First-principles data

(0001) surface of β-Si₃N₄ covered by 6.0 NH₂ and 6.0 NH per nm², reaction N-H* + InMe3 → N-InMe2* + CH4 (first ligand exchange), 1.50 nm² cell / r2SCAN+rVV10 / In-N internuclear distance across the new bond in the optimized product structure 2.04 Å